Compound  Space group  Case  Theory  Remark  Result
Na2TiO3  -  (001)-cut slab, about 8 Å thick, with Li for the outermost Na  DFT (PBEsol)  -  ⟨dNN⟩ 1.903 angstrom; thickness excluding van der Waals radii 6.626 angstrom; nearest-neighbour distance from a substitution site to the rest of the slab 1.923 angstrom
Sr3ScIn12  P4/mmm  neutral Sr vacancy (site 1 of 2), 32-atom cell  DFT (PBEsol)  -  near-Fermi-level density of states (DOS, window half-width ≈ 0.4 eV) 0.523 states/eV per atom
monoclinic MgCdZnO3  P2/m, monoclinic  neutral Zn vacancy (V_Zn) (site 1 of 2), 24-atom cell  DFT (r2SCAN)  -  average outward displacement of the defect's nearest neighbors 0.154 angstrom; largest host-atom relaxation distance 0.181 angstrom
tetragonal Mn2CuGe  P4/mmm, tetragonal  neutral Mn antisite on the Ge site (Mn_Ge), 32-atom cell, from the pure elements  PET-OMat-S (machine-learned potential)  -  E_f 1.12 eV
trigonal HgZn5S4Se2  P3m1, trigonal  As substitutional on S (As_S) (site 1 of 4), 1 in 16  HSE12  doubtful: the run may have ended in a false, metastable or unconverged electronic or spin state  theoretical largest energy gap near the Fermi level 1.873 eV; total spin magnetic moment of the cell 0.000 μB; highest spin magnetic moment among all atomic sites 0.081 μB
Nb4Co3PtGe4  Pm  -  DFT (PBEsol)  -  near-Fermi-level density of states (DOS, window half-width ≈ 0.4 eV) 0.603 states/eV per atom; alloy formation enthalpy from the Pnma parent compounds NbCoGe and NbPtGe -0.471 meV/atom
(100) tetragonal VMo8 surface  I4/mmm, tetragonal  9.3 Å film  DFT (PBEsol)  -  theoretical VBM–CBM gap 0.00 eV
cubic CeRu4P12  Im-3, cubic  neutral P vacancy (V_P), 34-atom cell  DFT (r2SCAN)  doubtful: the moment doesn't fit the electron count, so bands are partly filled on this k-mesh  total spin magnetic moment of the cell 1.222 μB; highest spin magnetic moment among all atomic sites 0.724 μB
CaMnF6  C2/m  (010) surface, 11.4 Å film  r2SCAN+rVV10  -  ionization potential 8.35 eV
TiMnCu4Ga2  P4/mmm  Hf substituting for Ti, 1 in 4  DFT (PBEsol)  -  near-Fermi-level density of states (DOS, window half-width ≈ 0.4 eV) 0.372 states/eV per atom; spin polarization near EF 5.93 %; total spin magnetic moment of the cell 14.89 μB; highest spin magnetic moment among all atomic sites 3.507 μB
tetragonal RuAsO4  I4_1md, tetragonal  N substitutional on O (N_O) (next to 2 As and 1 Ru), 1 in 16  DFT (r2SCAN)  -  ΔE_sub 2.58 eV
trigonal Ba2SrFe3O9  P-3m1, trigonal  -  DFT (LDA)  -  total magnetic moment per atom 0.70 μ_B/atom
orthorhombic Sr2Cu4ZnSi3  C222, orthorhombic  -  HISS  -  near-Fermi-level density of states (DOS, window half-width ≈ 0.4 eV) 0.297 states/eV per atom
monoclinic Co5Pt7  Cm, monoclinic  neutral Pt antisite on the Co site (Pt_Co) (site 3 of 5), 36-atom cell  DFT (PBEsol)  -  near-Fermi-level density of states (DOS, window half-width ≈ 0.4 eV) 1.097 states/eV per atom; spin polarization near EF -37.20 %; total spin magnetic moment of the cell 31.57 μB; highest spin magnetic moment among all atomic sites 1.897 μB
Ni2InSn2  -  (100)-cut slab, about 9 Å thick ({100} on the underlying tetragonal axes)  DFT (PBEsol)  -  near-Fermi-level density of states (DOS, window half-width ≈ 0.2 eV) 0.456 states/eV per atom
hexagonal La5CuBi3  P6_3/mcm, hexagonal  -  DFT (r2SCAN)  -  a 9.833 angstrom; c lattice constant 6.758 angstrom
Y3Sc2Al2N7  C2/m  As substituting for N (next to 3 Al and 3 Y), 1 in 21  MS-B86bl  doubtful: it includes the strain energy of another functional's geometry  ΔE_sub 2.40 eV
Pb3Sn2Se5  R-3m  (11-20) surface, 6.4 Å film  HSE12  -  electron affinity (EA) 4.08 eV
(11-20) hexagonal SrAl2 surface  P6/mmm, hexagonal  9.3 Å film  DFT (PBEsol)  -  work function Φ 3.70 eV
TlCoCl3  P63/mmc  (10-10) surface, 11.7 Å film  DFT (r2SCAN)  doubtful: the run may have ended in a false, metastable or unconverged electronic or spin state  shortest interatomic contact 2.375 angstrom
orthorhombic AgCuIn4  Cccm, orthorhombic  Ni substitutional on Cu (Ni_Cu), 1 in 6  r2SCAN+rVV10  -  ΔE_sub -0.29 eV
(11-20) hexagonal Cr4InAlC2 surface  P-6m2, hexagonal  4.3 Å film  DFT (LDA)  doubtful: it includes the strain energy of another functional's geometry  E_surf 2.66 J/m²
Cu3Ni3Sn2  Pm  -  MACE-MPA-0 (machine-learned potential)  -  compression modulus 136 GPa
monoclinic K4AuCuAs2  C2/m, monoclinic  neutral Cu interstitial (Cu_i), 32-atom cell, from the pure elements  r2SCAN-L  doubtful: it includes the strain energy of another functional's geometry  E_f 2.11 eV
(11-20) rhombohedral CoPdGe2Si2 surface  R3m, rhombohedral  7.9 Å film  vdW-DF-cx  -  near-Fermi-level density of states (DOS, window half-width ≈ 0.2 eV) 0.485 states/eV per atom
orthorhombic Sc6Ru5Fe  Immm, orthorhombic  neutral Sc antisite on the Ru site (Sc_Ru) (site 2 of 3), 24-atom cell  PBEsol+DMFT  -  maximum long-time d-shell magnetic moment in the paramagnetic phase 0.896 μB; highest instantaneous on-site magnetic moment of the d electrons 1.886 μB
ScIrBi  F-43m  neutral Ar interstitial, 24-atom cell  hybrid DFT (HSE06)  -  near-Fermi-level density of states (DOS, window half-width ≈ 0.4 eV) 0.551 states/eV per atom
(11-20) trigonal Sc3Zn2Ga surface  P-3m1, trigonal  9.3 Å film  DFT (r2SCAN)  -  near-Fermi-level density of states (DOS, window half-width ≈ 0.2 eV) 0.945 states/eV per atom
VSe2  Cmce  sheet, 4 layers  DFT (LDA)  -  near-Fermi-level density of states (DOS, window half-width ≈ 0.2 eV) 0.548 states/eV per atom; spin polarization near EF -28.23 %; highest spin magnetic moment among all atomic sites 0.849 μB
(100) tetragonal Ba2TbNbO6 surface  I4/m, tetragonal  5.9 Å film  DFT (PBEsol)  -  total magnetic moment per atom 0.60 μ_B/atom
cubic AgTlGeF6  F-43m, cubic  vanadium substitutional on Ge, 1 in 4  DFT (LDA)  doubtful: it includes the strain energy of another functional's geometry  ΔE_sub -1.60 eV
(001) tetragonal YScAs surface  P4/nmm, tetragonal  15.5 Å film  DFT (r2SCAN)  -  E_surf 1.00 J/m²